| crystal | case | method | remark | result |
|---|---|---|---|---|
| low-cristobalite SiO2(101) carrying 4.9 surface-bound OCH3 species per nm² | reaction OMe* + HfCl4 → Cl* + HfCl3(OMe), cell footprint 1.63 nm², gas pressure set to 10 Pa | transition-state theory on ωB97M-V//r2SCAN+rVV10 | r2SCAN+rVV10 missed its lab check on sticking probabilities | Arrhenius activation energy of the reaction from the adsorbed state (250 °C) 1.40 eV; log10 of the rate constant of the reaction from the adsorbed state in s⁻¹ (250 °C) -2.2; log10 of the reverse rate constant in s⁻¹ (250 °C) 9.2; log10 of the reaction probability per collision (250 °C) -8.5 |
| clean Cu(111) surface | reaction [C4H9S]* + Hf(MeCp)2Me2 → Me* + [C4H9S]Hf(MeCp)2Me (Hf(MeCp)2Me2 = dimethylbis(methylcyclopentadienyl)hafnium) at a full inhibitor layer of butanethiol (bound by BuSH → C4H9S* + ½ H2; 6.1 per nm²), less one molecule per cell,, cell footprint 1.48 nm², gas pressure set to 10 Pa | transition-state theory on optB88-vdW//r2SCAN+rVV10 | not checked against measurements; an inhibitor lifts off the surface, over an unknown barrier; from a constrained structure, not a true saddle; with estimated vibrations | log10 of the rate constant of the reaction from the adsorbed state in s⁻¹ (250 °C) -25.1 |
| clean TiN(100) | reaction Ru(tmm)(CO)3 → Ru(tmm)(CO)2* + CO* (Ru(tmm)(CO)3 = tricarbonyl(trimethylenemethane)ruthenium) at a full inhibitor layer of iodoethane (bound by EtI → C2H5* + I*; 1.7 per nm²), surface cell area 1.78 nm² | rev-vdW-DF2//r2SCAN+rVV10 | not checked against measurements | reaction energy (from the separated reactants to the adsorbed products) -1.11 eV |
| GaN(0001) slab in which three of every four top gallium atoms carry OH and the fourth carries H2O | reaction Mo(CO)6 → Mo(CO)5* + CO, cell footprint 1.05 nm², gas pressure set to 10 Pa | transition-state theory on optB88-vdW//r2SCAN+rVV10 | r2SCAN+rVV10 missed its lab check on sticking probabilities; the polar slab has an unscreened field; the slab has a lower form | Arrhenius activation energy of the reaction from the adsorbed state (250 °C) 1.34 eV; log10 of the rate constant of the reaction from the adsorbed state in s⁻¹ (250 °C) -0.2; log10 of the reverse rate constant in s⁻¹ (250 °C) 5.7; log10 of the reaction probability per collision (250 °C) -12.9 |
| a-HfO2 with a surface OH coverage of 6.7 per nm² | inhibitor layer of benzoic acid (bound by PhCOOH + OH* → C7H5O2* + H2O), surface cell area 1.19 nm² | ωB97M-V//r2SCAN+rVV10 | r2SCAN+rVV10 missed its lab check on layers' densities and losses; one patch of a glass that a learned potential made | reaction energy per added molecule (from 0 to 0.8 per nm²) -0.80 eV |
| clean W(110) surface | reaction Zr(NMe2)4 → C8H23N4Zr* + H* (by C-H scission; Zr(NMe2)4 = tetrakis(dimethylamido)zirconium) at a full inhibitor layer of aniline (bound by aniline → C6H6N* + ½ H2; 2.7 per nm²), cell footprint 1.48 nm², gas pressure set to 10 Pa | transition-state theory on rev-vdW-DF2//r2SCAN+rVV10 | not checked against measurements; an unconfirmed saddle; with estimated vibrations | log10 of the rate constant of the reaction from the adsorbed state in s⁻¹ (250 °C) -1.5 |
| a-InGaZnO4 with a surface OH coverage of 6.9 per nm² | reaction O-H* + Ru(tmm)(CO)3 → O-Ru(CO)3(tmm·H)* (Ru(tmm)(CO)3 = tricarbonyl(trimethylenemethane)ruthenium) at a full inhibitor layer of aniline (bound by aniline + OH* → C6H6N* + H2O; 4.3 per nm²), cell footprint 1.16 nm², gas pressure set to 10 Pa | transition-state theory on r2SCAN+rVV10 | not checked against measurements; from a constrained structure, not a true saddle; one patch of a glass that a learned potential made; the slab has a lower form; with estimated vibrations | Arrhenius activation energy of the reaction from the adsorbed state (250 °C) 3.51 eV; log10 of the prefactor of the reaction from the adsorbed state in s⁻¹ (250 °C) 12.9; log10 of the rate constant of the reaction from the adsorbed state in s⁻¹ (250 °C) -20.9; log10 of the reaction probability per collision (250 °C) -33.9 |
| clean Ru(0001) surface | reaction Hf(MeCp)2Me2 → Hf(MeCp)Me2* + MeCp* (Hf(MeCp)2Me2 = dimethylbis(methylcyclopentadienyl)hafnium) at a full inhibitor layer of butanethiol (bound by BuSH → C4H9S* + ½ H2; 5.7 per nm²), cell footprint 1.57 nm², gas pressure set to 10 Pa | transition-state theory on r2SCAN+rVV10 | not checked against measurements; a surface atom is drawn up, over an unknown barrier; from a constrained structure, not a true saddle; the final products' energy is unknown; the top may be a constrained point on the way into the layer; with estimated vibrations | log10 of the net rate per site in s⁻¹, ignoring competing reactions (150 °C) -83.8; log10 of the net rate per site in s⁻¹, ignoring competing reactions (250 °C) -68.4; log10 of the net rate per site in s⁻¹, ignoring competing reactions (350 °C) -58.0 |
| H-terminated 4H-SiC(0001) (one H per surface Si atom) | reaction Mo(PhEt)2 → Mo(PhEt)* + PhEt (Mo(PhEt)2 = bis(ethylbenzene)molybdenum), surface cell area 0.98 nm² | HSE06-D3(BJ)//r2SCAN+rVV10 | r2SCAN+rVV10 missed its lab check on barriers; a lower path may exist; a structure isn't fully relaxed; on the hexagonally stacked one of this polytype's two terraces | transition-state energy (relative to the separated reactants) 1.21 eV |
| a-Ta2O5 with a surface OH coverage of 4.7 per nm² | reaction O-H* + Ru(PhEt)(Et-chd) → O-Ru(Et-chd)(PhEt·H)* (Ru(PhEt)(Et-chd) = (1-ethyl-1,4-cyclohexadiene)(ethylbenzene)ruthenium), cell footprint 1.27 nm², gas pressure set to 10 Pa | transition-state theory on ωB97M-V//r2SCAN+rVV10 | r2SCAN+rVV10 missed its lab check on sticking probabilities; a lower path may exist; one patch of a glass that a learned potential made; the path runs on past a lower product; the product can fall back, so it assumes a further step that takes 1 s; the slab has a lower form; with estimated vibrations | log10 of the net rate per site in s⁻¹, ignoring competing reactions (150 °C) -8.3; log10 of the net rate per site in s⁻¹, ignoring competing reactions (250 °C) -7.5; log10 of the net rate per site in s⁻¹, ignoring competing reactions (350 °C) -8.7; log10 of the net rate per site in s⁻¹, ignoring competing reactions (450 °C) -9.8 |
| clean Co(0001) surface | reaction C4H9S* + H2 → BuSH + H* at a full inhibitor layer of butanethiol (bound by BuSH → C4H9S* + ½ H2; 6.1 per nm²), cell footprint 1.47 nm², gas pressure set to 10 Pa | transition-state theory on r2SCAN+rVV10 | this method missed its lab check on layers' densities and losses | Arrhenius activation energy of desorption of the gaseous product (250 °C) 1.11 eV; log10 of the prefactor of desorption of the gaseous product in s⁻¹ (250 °C) 18.7; log10 of the rate constant of desorption of the gaseous product in s⁻¹ (250 °C) 8.0 |
| amorphous WO3 with 4.1 OH per nm² (a model of tungsten's native oxide), carrying the product of O-H* + Mo(MeCp)(CO)2(NO) → O-Mo(CO)2(NO)* + MeCpH | reaction Mo(CO)2(NO)* + H2 → Mo(CO)(NO)(H2)* + CO, cell footprint 1.46 nm², gas pressure set to 10 Pa | transition-state theory on optB88-vdW//r2SCAN+rVV10 | not checked against measurements; an approximate top, which may be no true saddle; one patch of a glass that a learned potential made; the precursor's own reaction is doubtful | log10 of the reverse rate constant in s⁻¹ (250 °C) 12.4; log10 of the reaction probability per collision (250 °C) -12.5 |
| wurtzite-structure (B4) CoO(0001) with 5.7 bridging OH per nm², standing in for the native oxide of cobalt | inhibitor layer of bis(dimethylamino)dimethylsilane (bound by SiMe2(NMe2)2 + H* → SiC4H12N* + C2H7N), surface cell area 1.40 nm² | rev-vdW-DF2//r2SCAN+rVV10 | r2SCAN+rVV10 missed its lab check on layers' densities and losses; this form may be reached only by further steps; this method nearly closes the oxide's gap | saturation coverage (until sites run out or further molecules gain over 0.5 eV less than the first) 2.8 molecules per nm² |
| a-Al2O3 with a surface OH coverage of 7.2 per nm² | reaction O-H* + MoO2(acac)2 → O-MoO2(acac)* + Hacac (MoO2(acac)2 = bis(acetylacetonato)dioxomolybdenum) at a full inhibitor layer of aniline (bound by aniline + OH* → C6H6N* + H2O; 4.5 per nm²), less one molecule per cell,, surface cell area 1.11 nm² | r2SCAN+rVV10 | not checked against measurements; one patch of a glass that a learned potential made; the slab has a lower form | reaction energy (from the separated reactants to the adsorbed products) -0.34 eV; reaction energy (from the separated reactants to the separated products) 0.17 eV |
| clean Rh(111) surface | MoCl5 adsorbed on a full inhibitor layer of butanethiol (bound by BuSH → C4H9S* + ½ H2; 7.0 per nm²), less one molecule per cell,, surface cell area 0.99 nm² | rev-vdW-DF2//r2SCAN+rVV10 | not checked against measurements; its electronic state is in doubt; r2SCAN+rVV10's magnetism here may be an artefact; the adsorbed precursor is ionized, so this holds only at about one per cell; the reference layer relaxed to a lower form | molecular adsorption energy (negative if bound) -1.19 eV |
| amorphous Si3N4 with 4.3 NH2 and 4.3 NH per nm², carrying the product of Ru(PhEt)(Et-chd) → Ru(PhEt)* + Et-chd | reaction Ru(PhEt)* + H2 → Ru(PhEt)(H2) (which leaves the surface, with the co-reactant's H-H bond parted), cell footprint 1.16 nm², gas pressure set to 10 Pa | transition-state theory on rev-vdW-DF2//r2SCAN+rVV10 | not checked against measurements; a higher saddle may lie on the way; a lower path may exist; a spin crossing wasn't calculated; an upper limit; its edge-sharing tetrahedra may be unusually reactive; its electronic state is in doubt; one patch of a glass that a learned potential made; the precursor's own reaction is doubtful; the reference surface relaxed to a lower form; the slab has a lower form; the surface rearranged as it relaxed | log10 of the reverse rate constant in s⁻¹ (250 °C) 7.4; log10 of the reaction probability per collision (250 °C) -5.5 |
| hydroxylated monoclinic ZrO2(-111), with 4.5 bridging OH per nm², carrying the product of O-H* + Mo(NtBu)2(NMe2)2 → O-Mo(NtBu)2(NMe2)* + HNMe2 | reaction Mo(NtBu)2(NMe2)* + H2 → MoH(NtBu)(NHtBu)(NMe2)*, cell footprint 1.33 nm², gas pressure set to 10 Pa | transition-state theory on rev-vdW-DF2//r2SCAN+rVV10 | not checked against measurements; with estimated vibrations | log10 of the rate constant of the reaction from the adsorbed state in s⁻¹ (250 °C) -5.9 |
| Si(100)-(2×1), with one NH2 and one H on each dimer, and every NH2 on the same side of the row | reaction N-H* + Hf(MeCp)2Me(OMe) → N-Hf(MeCp)2Me* + MeOH (Hf(MeCp)2Me(OMe) = methoxo(methyl)bis(methylcyclopentadienyl)hafnium), 1.18 nm² cell, gas at 10 Pa | transition-state theory on HSE06-D3(BJ)//r2SCAN+rVV10 | r2SCAN+rVV10 missed its lab check on sticking probabilities; a lower path may exist; crowded by its periodic images; with estimated vibrations | log10 of the net rate per site in s⁻¹, ignoring competing reactions (150 °C) -6.7; log10 of the net rate per site in s⁻¹, ignoring competing reactions (250 °C) -6.2; log10 of the net rate per site in s⁻¹, ignoring competing reactions (350 °C) -5.9; log10 of the net rate per site in s⁻¹, ignoring competing reactions (450 °C) -5.6 |
| hydroxylated hexagonal La2O3(0001), with 10.0 OH per nm² | reaction O-H* + HfCl4 → O-HfCl3* + HCl at a full inhibitor layer of aniline (bound by aniline + OH* → C6H6N* + H2O; 3.3 per nm²), 1.20 nm² cell | rev-vdW-DF2//r2SCAN+rVV10 | not checked against measurements; the slab has a lower form; the surface has many forms, and lower ones may exist | reaction energy (from the separated reactants to the separated products) 0.92 eV |
| distorted cubic TaN(100), bare | reaction HfCp2Cl2 → Hf(C5H5)Cl2* + C5H5* (HfCp2Cl2 = dichlorobis(cyclopentadienyl)hafnium), surface cell area 1.54 nm² | rev-vdW-DF2//r2SCAN+rVV10 | not checked against measurements; a structure isn't fully relaxed; its electronic state is in doubt; the ideal slab's distortion is peculiar to this cell | reaction energy (from the separated reactants to the adsorbed products, with the surface annealed) -2.50 eV |
| hydroxylated wurtzite ZnO(0001), with 5.6 bridging OH per nm² | tetrakis(ethylmethylamido)hafnium adsorbed, 1.08 nm² cell | rev-vdW-DF2//r2SCAN+rVV10 | not checked against measurements; includes a rearrangement of the surface; the polar slab has an unscreened field | molecular adsorption energy (negative if bound) -2.73 eV |